Q: What does HSE06 on r2SCAN geometries give for a Zn atom (neighbours O at 1.93, 1.99 and 2.04 Å; H at 1.62 Å; nearest metal Zn at 2.81 Å; 1.62 Å from the defect) at an O vacancy holding one H (charge +1; as H on metal; the missing O was bonded to 2 In and 2 Zn; nearest metals Zn at 1.8 Å, Zn at 2.0 Å, In at 2.1 Å, In at 3.0 Å and In at 3.7 Å) in amorphous indium-zinc oxide (2:1 In:Zn) (remark: such values missed their lab check; a learned potential made the glass; includes a lasting rearrangement of the glass)?
A: The ⁶⁷Zn quadrupole coupling constant (C_Q) is 35.5 MHz and the EFG tensor asymmetry is 0.52.

Task: estimate the HISS result for interstitial O near SiO₂ on Si-strained Si₀.₅Ge₀.₅(001) (d = 0.1 Å from interface 1 into Si₀.₅Ge₀.₅, q = 0: 2 Si neighbours, q = -2: 2 Si neighbours) (remark: one site in one model; its rebonding leaves an atom further out short of a bond; the same calculation in HSE06 missed its lab check).
Answer: effective electron correlation energy, U_eff, of the defect in charge state -1 -2.77 eV